| Formula | System | Method | Remark | Defect-induced change in the 1s binding energy of one oxygen atom 4.0 Å from the center of the defect (initial-state model, relative to the perfect crystal) [eV] | Defect-induced change in the 1s binding energy of one oxygen atom 4.3 Å from the center of the defect (initial-state model, relative to the perfect crystal) [eV] | Defect-induced change in the 1s binding energy of one oxygen atom 4.8 Å from the center of the defect (initial-state model, relative to the perfect crystal) [eV] |
|---|---|---|---|---|---|---|
| baddeleyite-type HfO2 | Lu–S complex (Lu_Hf–S_O), O site (3 × Hf, 2.04–2.14 Å), q = +3 | r2SCAN | such values missed their lab check | 0.75 | 0.70 | 0.87 |